DFT results

Within r2SCAN, an O atom (bonded to 1 In and 2 Ga; to 1 In, 2 Ga and 1 Zn without the defect; 2.37 Å from the defect) at interstitial H (charge -1; as a hydroxyl; nearest metals Ga at 2.3 Å, Ga at 2.3 Å, Zn at 2.4 Å, Zn at 2.5 Å and In at 3.2 Å) in a-InGaZnO4 model prepared by cooling at 270 K/ps (remark: such values missed their lab check; a learned potential made the glass; metals trap two of the electrons, and in HSE06 such forms are almost never as stable as charge +1; includes a lasting rearrangement of the glass) is found to have a quadrupole coupling C_Q of ¹⁷O of 3.63 MHz and a field-gradient asymmetry η of 0.79.